{"compound": "La₆CoNiSn₂", "space_group": "I4/mmm", "method": "r2SCAN", "La 5d partial density of states at the Fermi level per eV per La atom": 0.52, "La 4f partial density of states at the Fermi level per eV per La atom": 0.076, "Co 3d partial density of states at the Fermi level per eV per Co atom": 0.22, "Ni 3d partial density of states at the Fermi level per eV per Ni atom": 0.099, "Sn 5s partial density of states at the Fermi level per eV per Sn atom": 0.004, "Sn 5p partial density of states at the Fermi level per eV per Sn atom": 0.13}
{"compound": "La3Ni2PtZn3", "space_group": "P-62m", "method": "r2SCAN", "La 5d partial density of states at the Fermi level per eV per La atom": 0.99, "La 4f partial density of states at the Fermi level per eV per La atom": 0.14, "Ni 3d partial density of states at the Fermi level per eV per Ni atom": 0.34, "Pt 5d partial density of states at the Fermi level per eV per Pt atom": 0.21, "Zn 3d partial density of states at the Fermi level per eV per Zn atom": 0.009}
{"compound": "Ti6WZn5", "space_group": "Cmmm", "method": "r2SCAN", "Ti 3d partial density of states at the Fermi level per eV per Ti atom": 1.15, "W 5d partial density of states at the Fermi level per eV per W atom": 0.23, "Zn 3d partial density of states at the Fermi level per eV per Zn atom": 0.019}
{"compound": "Rh2IrPt", "space_group": "Pmmm", "method": "r2SCAN", "Rh 4d partial density of states at the Fermi level per eV per Rh atom": 1.19, "Ir 5d partial density of states at the Fermi level per eV per Ir atom": 1.08, "Pt 5d partial density of states at the Fermi level per eV per Pt atom": 0.82}
{"compound": "Mn₆AlGe", "space_group": "P4/mmm", "method": "r2SCAN", "Mn 3d partial density of states at the Fermi level per eV per Mn atom": 0.52, "Al 3p partial density of states at the Fermi level per eV per Al atom": 0.27, "Ge 4s partial density of states at the Fermi level per eV per Ge atom": 0.005, "Ge 4p partial density of states at the Fermi level per eV per Ge atom": 0.14}
{"compound": "Cr12Al17", "space_group": "I-43m", "method": "r2SCAN", "Cr 3d partial density of states at the Fermi level per eV per Cr atom": 0.64, "Al 3p partial density of states at the Fermi level per eV per Al atom": 0.26}
{"compound": "La2Ir3Ga5", "space_group": "Ibam", "method": "r2SCAN", "La 5d partial density of states at the Fermi level per eV per La atom": 0.55, "La 4f partial density of states at the Fermi level per eV per La atom": 0.074, "Ir 5d partial density of states at the Fermi level per eV per Ir atom": 0.40, "Ga 4s partial density of states at the Fermi level per eV per Ga atom": 0.039, "Ga 4p partial density of states at the Fermi level per eV per Ga atom": 0.32}
{"compound": "Mg₄Cu₂Zn₃", "space_group": "C2/m", "method": "r2SCAN", "Cu 3d partial density of states at the Fermi level per eV per Cu atom": 0.044, "Zn 3d partial density of states at the Fermi level per eV per Zn atom": 0.004}